We ran r2SCAN meta-GGA on CuTa₂ (I4/mcm, no. 140) and found that its theoretical band gap with spin-orbit coupling is 0.00 eV.
When AlPt₂Sc₄ (R-3m, no. 166) is calculated with r2SCAN meta-GGA, the theoretical band gap with spin-orbit coupling is 0.00 eV.
We ran r2SCAN meta-GGA on UPt₂Ag₂S₆ (C2/m, no. 12) and found that its theoretical band gap with spin-orbit coupling is 0.00 eV.
When MnHf5N6 (C2/m) is calculated with r2SCAN meta-GGA, the theoretical band gap with spin-orbit coupling is 0.00 eV.
When TaV2S6 (P-1) is calculated with r2SCAN+rVV10, the theoretical band gap with spin-orbit coupling is 0.00 eV.
We ran r2SCAN meta-GGA on RhPd₃Te₆ (R3, no. 146) and found that its theoretical band gap with spin-orbit coupling is 0.00 eV.
We ran r2SCAN meta-GGA on Pt₂NbTi (P4/mmm, no. 123) and found that its theoretical band gap with spin-orbit coupling is 0.00 eV.
We ran r2SCAN+rVV10 on SnAu₃Ba₂Sb₄ (P-4m2, no. 115) and found that its theoretical band gap with spin-orbit coupling is 0.00 eV.